Computed values

Within r²SCAN, orthorhombic Bi₂CoLa₄ [Cmmm] is found to have a computed band gap of 0.00 eV.

Within HSE06, rhombohedral CuCo₃Pd₄O₈ [R3̄m] is found to have a computed band gap of 0.00 eV.

hexagonal ZnCdMgSe₃ [P6₃mc] was studied in HISS, where its computed band gap equals 2.50 eV.

orthorhombic BiAu₄In₂Sb [Pmm2] was studied in BEEF-vdW, where its computed band gap equals 0.00 eV.

NaCl-type tin(II) telluride was studied in mBEEF, where its computed band gap equals 0.00 eV. In experiments on it, the band gap is 0.18 eV (NaCl type, 300 K).

orthorhombic Ru₂Cr [Pnma] was studied in HSE06, where its computed band gap equals 0.00 eV.

triclinic ScIn₂LaO₆ [P1] was studied in HSE06, where its computed band gap equals 3.84 eV.

The (101̄0) surface plane of hexagonal Al₃Pd₂RhZr₃ [P6̄2m] (18.5 Å slab) was studied in GGA-PBEsol, where its computed band gap equals 0.00 eV.

Within HSE06, the (010) surface plane of monoclinic calcium metatantalate (CaTa₂O₆) [C2/m] (5.7 Å slab) is found to have a computed band gap of 5.42 eV. In experiments on bulk CaTa2O6 (phase not stated), the band gap is 4.0 eV.

The (11-20) surface of CaPdCuZn [R3m] (8.5 Å film) was studied in HSE06, where its computed band gap equals 0.00 eV.

Within HSE06, the (001) surface plane of scheelite-type CrErO₄ (5.6 Å slab) (remark: doubtful) is found to have a computed band gap of 2.05 eV.

Within LDA, the (110) surface plane of monoclinic SnSeTe [C2/m] (7.6 Å slab) is found to have a computed band gap of 0.00 eV.